Simulation summary

harmonic transition-state theory on r2SCAN+rVV10//rev-vdW-DF2 gives the surface reaction HCOOH_ads → HCOO_ads + H_ads on single-crystal Ru(0001) (remark: the same calculation in rev-vdW-DF2 missed its lab check on barriers) a base-10 logarithm of the forward reaction rate constant in s⁻¹ at 200 °C of 11.6, a base-10 logarithm of the forward reaction rate constant in s⁻¹ at 300 °C of 11.9, a base-10 logarithm of the forward reaction rate constant in s⁻¹ at 400 °C of 12.1, a log10 of the backward rate constant in site⁻¹ s⁻¹ at 300 °C and unit coverages of 1.0 and a log10 of the reactive sticking probability at 300 °C of 0.0.